HSE12 run on ordered PtGe0.5Si0.5 in Pmc2_1, neutral platinum vacancy (site 3 of 4), calculated in a cell of 32 atoms finished: density of states within about 0.4 eV of the Fermi level = 0.191 states/eV per atom
DFT (r2SCAN) run on ordered TiMo4Ge1.5Si1.5 in P1, neutral titanium vacancy, calculated in a cell of 32 atoms finished: density of states within about 0.4 eV of the Fermi level = 0.545 states/eV per atom
r²SCAN+SOC run on Cu2Al3 in P-3m1 finished: density of states within about 0.4 eV of the Fermi level = 0.225 states/eV per atom
optB88-vdW run on Ca2ZnSn in P4/mmm, neutral calcium-on-tin antisite, calculated in a cell of 32 atoms finished: density of states within about 0.4 eV of the Fermi level = 0.454 states/eV per atom
hybrid DFT (HSE06) run on HfNbInC in P-3m1 finished: density of states within about 0.4 eV of the Fermi level = 0.253 states/eV per atom
DFT (r2SCAN) run on Zr2IrCo in R-3m finished: density of states within about 0.4 eV of the Fermi level = 0.504 states/eV per atom, largest spin moment on one atom = 1.653 μB
HSE03 run on Pt6NbAl8 in Cm, close pair finished: density of states within about 0.4 eV of the Fermi level = 0.263 states/eV per atom
DFT (PBEsol) run on pentaniobium trisilicide in P6_3/mcm, cobalt dopant on a silicon site, substitution level 1/12 finished: density of states within about 0.4 eV of the Fermi level = 0.715 states/eV per atom
DFT (PBEsol) run on YPdZnGe2 in I-4m2, copper dopant on a palladium site, substitution level 1/5 finished: density of states within about 0.4 eV of the Fermi level = 0.229 states/eV per atom
DFT (PBEsol) run on TiCu3Al2 in P6_3/mmc finished: density of states within about 0.4 eV of the Fermi level = 0.465 states/eV per atom, shear modulus (Hill average) = 64.89 GPa, Young's modulus (Hill average) = 168.4 GPa, elastic constant C11 = 244.4 GPa, elastic constant C12 = 118.4 GPa, elastic constant C13 = 73.52 GPa
r²SCAN+rVV10 run on Ga3B5N4As4 in Cm (remark: doubtful) finished: density of states within about 0.4 eV of the Fermi level = 0.114 states/eV per atom
DFT (r2SCAN) run on AgSn2GeAs4 in I-42m finished: density of states within about 0.4 eV of the Fermi level = 0.337 states/eV per atom
DFT (r2SCAN) run on TiMoSe4, arsenic dopant on a selenium site (next to 1 Mo and 2 Ti) in a sheet, As doping level: 6.25% finished: density of states within about 0.4 eV of the Fermi level = 0.503 states/eV per atom
AM05 run on AgAl5 in P4/mmm finished: density of states within about 0.4 eV of the Fermi level = 0.370 states/eV per atom
r²SCAN+SOC run on HfZn3Ga3 in R-3m, nickel dopant on a zinc site, Ni doping level: 8.33% finished: density of states within about 0.4 eV of the Fermi level = 0.356 states/eV per atom
DFT (PBEsol) run on ZrIrNiAl in F-43m, cadmium dopant on an aluminum site, substitution level 1/8 finished: density of states within about 0.4 eV of the Fermi level = 0.647 states/eV per atom
DFT (r2SCAN) run on Ni3In in Pm-3m, tungsten dopant on an indium site, substitution level 1/8 finished: density of states within about 0.4 eV of the Fermi level = 0.715 states/eV per atom, spin polarisation near the Fermi level = -37.98 %, net spin moment of the cell = 4.423 μB, largest spin moment on one atom = 0.233 μB
mBEEF run on In5AlN3As3 in Cm, silicon dopant on an arsenic site (site 2 of 3), substitution level 1/9 finished: density of states within about 0.4 eV of the Fermi level = 0.092 states/eV per atom
MS-PBEl run on Zr3TiMoC5 in Cm, neutral molybdenum-on-zirconium antisite (site 1 of 3), calculated in a cell of 30 atoms finished: density of states within about 0.4 eV of the Fermi level = 0.270 states/eV per atom
vdW-DF3-opt1 run on HfNb2C3 in P-3m1 finished: density of states within about 0.4 eV of the Fermi level = 0.311 states/eV per atom
hybrid DFT (HSE06) run on BaLaBi in I4/mmm, neutral lanthanum interstitial, calculated in a cell of 30 atoms finished: density of states within about 0.4 eV of the Fermi level = 0.854 states/eV per atom
OFR2 run on Ti2AlN in P6_3/mmc finished: density of states within about 0.4 eV of the Fermi level = 0.442 states/eV per atom
DFT (r2SCAN) run on BaCuSn in P-6m2 finished: density of states within about 0.4 eV of the Fermi level = 0.684 states/eV per atom
DFT (PBEsol) run on Zr2NiZn3 in P6_3/mmc, tungsten dopant on a zirconium site, substitution level 1/12 finished: density of states within about 0.4 eV of the Fermi level = 0.885 states/eV per atom